First-principles data

Crystal & Space group & System & Method & Remark & Result \\
\hline
BeHgZnTe3 & Cm & - & r²SCAN & - & lattice constant a 14.29 Å; lattice constant b 4.290 Å; lattice constant c 6.163 Å; density 6.405 g/cm³; mean distance to the nearest neighbour 2.552 Å; β of the conventional cell 115.5 ° \\
HfGe5N4O6 & Cm & - & PBE & doubtful: it includes the strain energy of another functional's geometry & energy of mixing from Hf3N2O3 and Ge3N2O3 in the Cmcm structure 56.87 meV/atom \\
Si2GeN4 & P21/m & neutral silicon vacancy (V_Si) (site 2 of 2), cell size N_atoms = 42 & PBEsol & - & mean outward shift of the defect site's first shell of neighbours 0.072 Å; largest shift of a host atom 0.187 Å \\
VNbN2(110) & Cmc21 & film 7.9 angstroms in thickness & r2SCAN+SOC & - & work function 2.79 eV \\
ordered CdS0.6Te0.4 & I-4m2 & - & PET-OMat-S (machine-learned potential) & - & shear modulus (Hill average) 15.48 GPa; Young's modulus (Hill average) 41.59 GPa; elastic constant C11 71.04 GPa; elastic constant C12 25.06 GPa; elastic constant C13 38.11 GPa; elastic constant C33 54.28 GPa \\
CoNi2Si6(10-10) & P-3m1 & film 6.6 angstroms in thickness & PBEsol & - & mean distance to the nearest neighbour 2.275 Å; distance between the film's outermost nuclei 5.372 Å; shortest distance between two atoms 2.235 Å \\
Bi2InSbS2Te4 & - & free-standing 2D crystal & LAK & doubtful & ionization energy 5.32 eV \\
TiNiSi2(100) & Pmn21 & film 7.6 angstroms in thickness & PBE & - & work function 4.29 eV \\
Ga2Al2SnO8 & C2/m & neutral Al vacancy, 39-atom cell, from the pure elements & BLYP+D3(BJ) & doubtful: it includes the strain energy of another functional's geometry & defect formation energy 13.02 eV \\
FeAl & Pm-3m & (110) surface, 6.0 Å film & PW91 & - & work function 4.70 eV \\
TiAl & - & (110) film, about 8 Å thick ({100} on the underlying cubic axes), with Pt for the outermost Al & r²SCAN & - & net moment 0.35 μB/atom \\
antifluorite magnesium stannide(110) & Fm-3m & film 9.5 angstroms in thickness & PBE+D3(BJ) & - & ionization energy 3.63 eV \\